| Crystal | Symmetry | Case | Method | Remark | Result | observed |
|---|---|---|---|---|---|---|
| Sn7In2(10-10) | P-31m | 4.9 Å film | DFT-r2SCAN | doubtful: the cells may differ in a second way, such as a distortion that only some of them made, so their differences needn't come from the stated change | work function 4.2 eV | - |
| PdK2F4(110) | C2/m | 15.0 Å film | MS1 | - | calculated band gap 2.5 eV | - |
| CaIr2O6 | P-31m | (10-11) surface, 9.9 Å film | MVS | - | net moment 0.3 μB per atom | - |
| CoHf2N2(001) | I4/mmm | 5.8 Å film | rMS-RPBEl | - | density of states within about 0.2 eV of the Fermi level 0.237 states/eV per atom; largest spin moment on one atom 0.985 μB | - |
| Cu2Pd5Sb | Fmmm | Sb_{Cu}⁰ defect (site 1 of 2), 32-atom cell | DFT-r2SCAN | - | density of states within about 0.4 eV of the Fermi level 0.442 states/eV per atom | - |
| Pb2RuNaO6(001) | P21/c | 4.0 Å film | DFT-HSE06 | doubtful: it includes the strain energy of another functional's geometry | surface energy 0.6 J/m² | - |
| Al3GaP3Sb | Amm2 | - | DFT-PBEsol | - | volume 22 Å³ per atom | - |
| ZrSc3 | - | (0001) film, about 8 Å thick, with Hf for the outermost Sc | DFT-HSE06 | - | density of states within about 0.2 eV of the Fermi level 1.535 states/eV per atom | - |
| SnCuAu4Mg2 | R-3m | - | DFT-r2SCAN | - | lattice constant a 4.579 Å; lattice constant c 23.21 Å | - |
| Al3Ga4InN8 | Pm | - | DFT-PBEsol | - | calculated widest gap near the Fermi level 1.883 eV; calculated gap between filled and empty levels 1.883 eV | - |
| PtSeTe(010) | P21/m | 7.8 Å film | DFT-HSE06 | - | density of states within about 0.2 eV of the Fermi level 0.406 states/eV per atom | - |
| ZrSiO4 | I41/amd | Be substituting for Si, 1 in 8 | DD-RSH-CAM | - | calculated widest gap near the Fermi level 4.413 eV; calculated gap between filled and empty levels 1.378 eV; net spin moment of the cell 2 μB; largest spin moment on one atom 0.445 μB | undoped ZrSiO4 (body-centred tetragonal, I41/amd): band gap 6.5 eV (approximate experimental value) |
| SnNiCu2O4 | P2/m | - | BEEF-vdW | - | largest spin moment on one atom 1.536 μB | - |
| VTiZr2S8 | P-3m1 | Se_{S} defect (site 1 of 4), 1 in 24 | BEEF-vdW | doubtful: the cells may differ in a second way, such as a distortion that only some of them made, so their differences needn't come from the stated change | net spin moment of the cell 3.006 μB; largest spin moment on one atom 1.140 μB | - |
| RuLa2SrO6 | R-3 | V_{La}⁰ defect, 30-atom cell | DFT-HSE06 | - | mean outward shift of the defect site's first shell of neighbours 0.301 Å; largest shift of a host atom 0.347 Å | - |
| Mg8C8GeN15 | R3m | close pair | DFT-HSE06 | - | calculated widest gap near the Fermi level 1.732 eV; calculated gap between filled and empty levels 1.595 eV; net spin moment of the cell 2 μB; largest spin moment on one atom 0.548 μB | - |
| Ba2In5Al3 | P-4m2 | - | PET-OMAD-S (machine-learned potential) | - | volume 27 Å³ per atom | - |
| SiCO4 | P1 | - | SevenNet-0 (machine-learned potential) | - | shear modulus (Hill average) 36.23 GPa; Young's modulus (Hill average) 90.28 GPa; highest zone-centre vibration of the computed cell 1172 cm⁻¹; energy of mixing from SiO2 and CO2 in the P1 structure 20.71 meV/atom; Poisson's ratio (Hill average) 0.246; longitudinal speed of sound in a polycrystal 6.775 km/s | - |
| Cs3H2Br | P-3m1 | H_{i}⁰ defect, 24-atom cell, from the pure elements | BLYP | doubtful: it includes the strain energy of another functional's geometry | defect formation energy 1.2 eV | - |
| InGeS3 | P-31m | sheet, 2 layers | PBEsol+D3(BJ) | - | calculated band gap 1.5 eV | - |
| Y5SiTe5 | C2/m | - | rev-vdW-DF2 | - | density of states within about 0.4 eV of the Fermi level 0.244 states/eV per atom | - |
| Ni5Ir4(110) | I4/mmm | 22.0 Å film | DFT-HSE06 | - | calculated band gap 0.0 eV | - |
| Ag4CuSc | R3m | - | DFT-PBEsol | - | volume 17 Å³ per atom | - |
| chalcopyrite GaCuTe2 | - | - | r2SCANh | - | calculated widest gap near the Fermi level 1.335 eV; calculated gap between filled and empty levels 1.335 eV | band gap 1.23 eV (chalcopyrite) |